Calculated properties

1. the gas-phase dissociative ionization e⁻ + SiF(OH)3 → Si(OH)3 + F⁺ + 2 e⁻: r2SCAN-D4//ωB97X-D3(BJ) (remark: not checked against measurements) thermochemical onset at 0 K 24.37 eV
2. the gas-phase dissociative electron attachment e⁻ + HfH2F2 → HfH2F⁻ + F: B2GP-PLYP-D3(BJ)//ωB97X-D3(BJ) (remark: not checked against measurements) thermochemical onset at 0 K 6.64 eV
3. gas-phase dissociative ionization e⁻ + TiCl2(OMe)2 → TiCl(OMe)2 + Cl⁺ + 2 e⁻: PBE0-D3(BJ)//ωB97X-D3(BJ) (remark: not checked against measurements) thermochemical onset at 0 K 17.07 eV
4. gas-phase dissociative electron attachment e⁻ + NbMe4 → NbMe3 + CH3⁻: r2SCAN-D4//ωB97X-D3(BJ) (remark: not checked against measurements) thermochemical onset at 0 K 2.86 eV
5. electron-induced dipolar dissociation of gaseous BF2Br into F⁻ and BFBr⁺: B2GP-PLYP-D3(BJ)//ωB97X-D3(BJ) (remark: not checked against measurements) thermochemical onset at 0 K 11.43 eV
6. the gas-phase dissociative electron attachment e⁻ + FeI(CO)3 → Fe(CO)3 + I⁻: B2GP-PLYP-D3(BJ)//ωB97X-D3(BJ) (remark: not checked against measurements; a ground state's spin is unsure; spin-contaminated) thermochemical onset at 0 K -0.30 eV
7. dissociative (e,2e) ionization of gas-phase SiCl2(CO) to CO⁺ and neutral SiCl2: CCSD(T)//ωB97X-D3(BJ) (remark: not checked against measurements) thermochemical onset at 0 K 14.02 eV
8. gas-phase ion-pair formation e⁻ + NMe3 → NMe2⁺ + CH3⁻ + e⁻, parent molecule: trimethylamine: PBE0-D3(BJ)//ωB97X-D3(BJ) (remark: not checked against measurements; a ground state's spin is unsure; the ion is taken intact, though it has a lower isomer) thermochemical onset at 0 K 11.92 eV